Calculated properties

According to HSE06-D3//r2SCAN+rVV10, N2O adsorbed on AlN(0001) with NH2 on 3/4 of the top Al atoms and NH3 on the remaining 1/4 (coverage 1.00 per nm², intact) (remark: not checked against measurements; the slab has an unscreened polarization field) has an adsorption energy (negative if bound) of -0.20 eV.
At the ωB97M-V//r2SCAN+rVV10 level, tricarbonyl(1,3-cyclohexadiene)ruthenium adsorbed on β-Si3N4(0001) with 6.0 NH2 and 6.0 NH per nm² (coverage 0.67 per nm², intact) (remark: not checked against measurements) shows an adsorption energy (negative if bound) of -0.67 eV.
At the HSE06-D3//r2SCAN+rVV10 level, HfCl4 adsorbed on hydroxylated α-Al2O3(1-102), with 4.1 terminal OH and 4.1 bridging OH per nm² (coverage 0.82 per nm², intact) (remark: not checked against measurements; a bond of the surface opens) shows an adsorption energy (negative if bound) of -3.73 eV.
According to r2SCAN+rVV10//rev-vdW-DF2, Ru(Me-amd)2(CO)2 adsorbed on Ru(10-15) precovered with 5.9 CO per nm² (1.69 nm² cell, Me-amd: N,N'-dimethylacetamidinate) (remark: the same calculation in rev-vdW-DF2 missed its lab check on clean surfaces) has an adsorption energy E_ads (negative = bound) of -6.19 eV.